At the LAK on r2SCAN geometries level, an In atom (bonded to 4 O; to 5 O without the defect; 2.43 Å from the defect) at an O vacancy (charge +2; the missing O was bonded to 2 In, 1 Ga and 1 Zn; nearest metals Ga at 2.1 Å, In at 2.4 Å, In at 2.5 Å, Zn at 2.7 Å and In at 3.0 Å) in amorphous In-Ga-Zn-O (In:Ga:Zn = 4:2:3) (remark: such values missed their lab check, which had only other elements; a learned potential made the glass) shows a ¹¹⁵In quadrupolar coupling constant C_Q of -170 MHz.

According to RPBE, a single Mo adatom on bare RuAl(110) (remark: the same calculation in r2SCAN+rVV10 missed its lab check on barriers) has a hopping barrier along the easiest diffusion direction of 1.288 eV.

According to B3LYP-D4/C-PCM, the second intermediate in the aqueous cleavage of the Si-O bond of Si-OH at a corner of the cage Si4O6, whose other corners bear H (a cluster model of SiO2) by HF with H3O⁺ (3 further explicit waters, etchant at 1 mol/L, its parts already together, associative path; at this point: adduct) has a Si–O(leaving group) distance of 1.877 Å, a length of the new Si-F bond of 1.621 Å and a ∠(new ligand–central atom–leaving group) of 83 deg.

At the r2SCAN+rVV10 level, polar orthorhombic ZrO2 with Ti substituting for 12.5% of the cations ((111)-oriented film, ε = +2% (biaxial), one Zr28Ti4O64 special quasirandom structure, monodomain, x1 along the long cell axis, x3 along P referenced to fluorite) (remark: not checked against measurements; the polar phase is strongly distorted) shows an effective thin-film piezoelectric coefficient d33,f (substrate-clamped, along the surface normal) of -2.25 pm/V.

At the LAK on r2SCAN geometries level, a Zn atom (neighbours O at 1.86, 1.93 and 2.20 Å; nearest metal Ga at 2.62 Å; 1.65 Å from the defect) with the most spin in its sphere at an O vacancy (charge +1; the missing O was bonded to 1 Ga and 2 Zn; nearest metals Zn at 1.6 Å, Ga at 2.0 Å, Zn at 2.2 Å, Ga at 3.2 Å and In at 3.6 Å) in amorphous In-Ga-Zn oxide (In:Ga:Zn = 1:4:1) (remark: a learned potential made the glass; this form is never the stable one in HSE06) shows a spin-up minus spin-down s-electron count in the atomic PAW sphere of 0.079 electrons, a l = 1 projected spin population in the atom's PAW augmentation sphere of 0.076 electrons and a net spin of d character in the atom's projector augmented-wave sphere of 0.003 electrons.

According to r2SCAN-D4//PBE0-D3(BJ), the gas-phase reaction TaCl5(SMe2) → TaCl5 + Me2S (remark: not checked against measurements) has a BDE at 298 K of 85.2 kJ/mol.

At the harmonic transition-state theory on optB88-vdW//rev-vdW-DF2 level, cleavage of hydrogen from surface-bound N(CH3)2, with CH3NCH2 and H both staying adsorbed, on C54-TiSi2(111) terminated by silicon (remark: the same calculation in rev-vdW-DF2 missed its lab check on barriers) shows a log10 of the forward rate constant in s⁻¹ at 200 °C of 0.6, a log10 of the forward rate constant in s⁻¹ at 300 °C of 2.7, a log10 of the forward rate constant in s⁻¹ at 400 °C of 4.2 and a log10 of the site-normalized backward rate constant in s⁻¹ at unit coverages, 300 °C of 3.4.

According to ωB97X-D3(BJ), the oxidative addition reaction W(CO)5 + CH4 → WH(CH3)(CO)5 in the gas phase has a first reactant's Hirshfeld charge on tungsten of 0.13 e, a length of the carbon–hydrogen bond that reacts in the second reactant of 1.10 Å, a MBO(C–H) for the reacting bond in the second reactant of 1.00 and a Hirshfeld partial charge on the C atom of the second reactant of -0.17 e.

At the PBEsol on rescaled r2SCAN geometries level, a free-standing 1.25 nm thick (001) film of TiSi [Pnma] (20 atomic layers, both faces Si/Ti-terminated and cut 1.13 Å above the next Si/Ti layer, 300 K, current along [100]) (remark: not checked against measurements) shows a conductance per unit width in the ballistic limit of 4.04 G₀/nm, an area-specific ballistic conductance G_bal/A of 0.252 ×10¹⁵ S/m², a Sharvin conductance per unit area relative to the bulk value of 0.993 and a conductivity normalised by its bulk value at the same constant τ of 0.415.

At the r2SCAN-D4//ωB97X-D3(BJ) level, the gas-phase dissociative ionization e⁻ + Ru(PhEt)(dmbd) → Ru(dmbd)⁺ + PhEt + 2 e⁻ (PhEt: ethylbenzene, dmbd: 2,3-dimethylbutadiene) (remark: not checked against measurements) shows a reaction threshold energy from thermochemistry at 0 K of 9.18 eV.

At the PBE0-D3(BJ) level, the gas-phase reaction [Mg(tBu)2]2 → 2 Mg(tBu)2 (remark: not checked against measurements) shows a ΔH_diss(298 K) of 125.2 kJ/mol and a molar reaction entropy Δ_rS_m at 298 K and 1 bar of 207 J/(mol K).

According to HSE06, HfP2 [No. 62] (r2SCAN cell and atomic positions, with c > a > b) has a specific Sharvin conductance, (001) plane of 0.0710 ×10¹⁵ S/m², a specific Sharvin conductance, (100) plane of 0.140 ×10¹⁵ S/m², a specific Sharvin conductance, (010) plane of 0.106 ×10¹⁵ S/m², a specific Sharvin conductance, (110) plane of 0.120 ×10¹⁵ S/m², a specific Sharvin conductance, (101) plane of 0.124 ×10¹⁵ S/m² and a specific Sharvin conductance, (011) plane of 0.104 ×10¹⁵ S/m².

At the optB88-vdW//rev-vdW-DF2 level, the reaction Ru(Me-amd)2(CO)2(g) + 4 HCOOH(g) → Ru(s) + 4 HCN(g) + 10 CO(g) + 11 H2(g) (Me-amd: N,N'-dimethylacetamidinate) (remark: this method missed its lab check, putting depositions too far uphill) shows a reaction energy (electronic) of 18.40 eV, a Gibbs reaction energy at 200 °C, all gases at 1 bar each of 2.12 eV, a Gibbs reaction energy at 300 °C, all gases at 1 bar each of -0.62 eV and a Gibbs reaction energy at 400 °C, all gases at 1 bar each of -3.38 eV.

At the optB86b-vdW on r2SCAN geometries level, silver diffusion by exchange with a vacancy in TaN [No. 187] (occupying the Ta lattice site, associated with a missing Ta atom) (remark: not checked against measurements) shows an impurity–vacancy binding energy (positive if attractive) of 0.64 eV.

According to r2SCAN + a Boltzmann size-effect model, beta-ZrSi [No. 63] (J ⟂ [001] within the (010) surface plane, single crystal, Fuchs-Sondheimer-type diffuse surfaces with p = 0) (remark: not checked against measurements; its bulk resistivity comes from a calculation that missed its lab check) has a square-wire resistivity at 295 K and 5 nm linewidth of 74.1 uOhm cm, a square-wire resistivity at 295 K and 10 nm linewidth of 44.2 uOhm cm and a square-wire resistivity at 295 K and 20 nm linewidth of 28.9 uOhm cm.

At the r2SCAN level, an O atom (bonded to 3 Ga; 2.55 Å from the defect) at interstitial H (charge +1; as a hydroxyl; nearest metals Ga at 2.5 Å, Ga at 2.5 Å, Ga at 2.7 Å, Ga at 2.8 Å and Ga at 3.1 Å) in amorphous In-Ga mixed oxide with a molar In-to-Ga ratio of 1:5 (remark: not checked against measurements; a learned potential made the glass; without the cell's charged background, about 0.2 eV higher per unit of positive charge; with the core hole its sign may differ) shows an initial-state O 1s core-level binding energy shift relative to the O average in the defect-free film of 0.35 eV and a ΔE_B(O 1s, initial state) with respect to the same site in the defect-free cell of 0.15 eV.